{"compound": "BaH2", "space_group": "Pnma", "method": "r²SCAN", "energy above the convex hull [meV per atom]": 0.0, "energy of cohesion [eV per atom]": 2.87, "volumetric mass density [g cm⁻³]": 4.17, "experiment": "density 4.16 g/cm³ (orthorhombic, 298 K)"}